When non-polar orthorhombic HfO₂ (space group Pbcn) co-doped with 3.12 cat.% Y and 3.12 cat.% Ta (stress-free, Hf₃₀YTaO₆₄ SQS supercell, one configuration) is calculated with r2SCAN (remark: not checked against measurements), the theoretical band gap (counting any defect levels) is 4.83 eV. We ran HSE06 on r2SCAN+rVV10 geometries on anatase TiO2 with 1 Ca for Ti and 1 O vacancy in 16 formula units (lowest arrangement found, stress-free, space group Pm) (remark: not checked against measurements; functionals give different space groups) and found that its theoretical band gap is 3.75 eV. We ran LDA on Lu-substituted wurtzite Al₀.₈₃Sc₀.₁₇N (8.33% cation-site substitution) (stress-free, Al₃₆Sc₈Lu₄N₄₈ SQS supercell, one configuration) (remark: the same calculation in HSE06 missed its lab check) and found that its theoretical band gap (counting any defect levels) is 3.52 eV. When lanthanum- and silicon-doped Pca2_1 Hf₀.₅Zr₀.₅O₂ with the two dopants on 6.25% and 3.12% of the cation sites respectively and 1.56% of the O sites vacant for charge compensation (no applied stress, one quasirandom Zr₁₅Hf₁₄La₂SiO₆₃ supercell, single-domain homogeneous reversal by way of the T phase (P4_2/nmc)) is calculated with HSE06 on r2SCAN+rVV10 geometries (remark: includes an atom's hop to another site), the theoretical band gap (at the transition state) is 5.50 eV. We ran r2SCAN+rVV10 on Al₀.₆₇Sc₀.₃₃N with 16.7% cation-site La doping in the layered-hexagonal (h-BN-type) phase, layers held planar (stress-free, Al₂₄Sc₁₆La₈N₄₈ SQS supercell, one configuration) (remark: the same calculation in HSE06 missed its lab check) and found that its theoretical band gap (counting any defect levels) is 1.49 eV. When monoclinic (P21/c) HfO2 with La on 6.25% of the cation sites, Ce on 3.12% of the cation sites and compensating vacancies on 1.56% of the O sites (stress-free, one quasi-random Hf29La2CeO63 cell) is calculated with HSE06 on r2SCAN+rVV10 geometries (remark: not checked against measurements), the theoretical band gap (counting any defect levels) is 3.59 eV. When a (100) superlattice of rutile TiO2 and HfO2 (3 and 3 cation planes in turn, stress-free, space group P2) is calculated with DD-PBE0 on r2SCAN+rVV10 geometries (remark: not checked against measurements), the theoretical band gap is 3.81 eV. When orthorhombic ZrO₂ (space group Pbca, antipolar) (polar-phase (111) in-plane lattice, ε_∥ = 0%, this phase in its lowest-energy epitaxial orientation) is calculated with PBEsol (remark: not checked against measurements), the theoretical band gap is 3.80 eV. When layered hexagonal (held flat) GaN with In on 50% of the cation sites (stress-free, one quasi-random Ga24In24N48 cell) is calculated with PBEsol (remark: the same calculation in HSE06 missed its lab check), the theoretical band gap (counting any defect levels) is 0.49 eV. When Ti-site-substituted SrTiO₃ in the perovskite structure (1 Zr per 4 f.u.) ((001) epitaxial film at a biaxial misfit strain of -1%, P1 phase) is calculated with LDA (remark: not checked against measurements; for one orientation of the dopants), the theoretical band gap is 2.10 eV. We ran HSE06 on r2SCAN+rVV10 geometries on antipolar orthorhombic (Pbca) HfO2 with Ce on 6.25% of the cation sites, with the dopants filling adjacent cation planes in turn, normal to the polar phase's c axis (Hf₃₀Ce₂O₆₄ supercell, zero stress) (remark: not checked against measurements) and found that its theoretical band gap (counting any defect levels) is 4.11 eV. We ran HSE06 on r2SCAN+rVV10 geometries on ZrO₂:Mg (Pca2₁, 3.12% cation-site substitution, 1.56% of O sites vacant for charge balance) ((111) layer, -3% biaxial strain, one quasi-random Zr₃₁MgO₆₃ structure, lowest polarization-inversion path found with no constraint on the path, 32 formula units) and found that its theoretical band gap (at the transition state) is 5.22 eV. We ran HSE06 on Ce-substituted HfO₂ with the tetragonal P42/nmc structure and an Ce cation fraction of 3.12% (stress-free, Hf₃₁CeO₆₄ SQS supercell, one configuration) (remark: not checked against measurements) and found that its theoretical band gap (counting any defect levels) is 4.42 eV. When rutile TiO2 ((001) film strained 50% of the way to the lattice of WO2, space group I-4) is calculated with DD-PBE0 on r2SCAN+rVV10 geometries (remark: not checked against measurements), the theoretical band gap is 3.30 eV. We ran HSE06 on r2SCAN+rVV10 geometries on anatase TiO₂ co-doped with 2 Mg and 4 Ta on Ti sites per 12 formula units (stress-free P1̄ cell, most stable atomic arrangement found) (remark: not checked against measurements) and found that its theoretical band gap is 4.20 eV. When HfO₂:Gd (Pca2₁, 6.25% cation-site substitution, 1.56% of O sites vacant for charge balance) ((111) layer biaxially strained by +3%, one Hf₃₀Gd₂O₆₃ quasirandom cell, no configurational averaging) is calculated with HSE06 on r2SCAN+rVV10 geometries (remark: not checked against measurements; 4f levels left out), the theoretical band gap (counting any defect levels) is 5.06 eV.